First-principles data

DFT (r2SCAN) run on hexagonal BN, B_N-Si_B pair, defect charge -1, lattice constants taken from experiment finished: B Bader charge (one atom, 0.9 Å from the defect center) = -0.41 e, B Bader charge (mean of 2 atoms, 1.7 Å from defect centre) = 0.99 e, N Bader charge (mean of 2 atoms, 2.4 Å from defect centre) = -2.27 e, N Bader charge (mean of 2 atoms, 2.6 Å from defect centre) = -2.23 e, B Bader charge (mean of 2 atoms, 2.8 Å from defect centre) = 2.22 e, N Bader charge (mean of 2 atoms, 2.9 Å from defect centre) = -2.22 e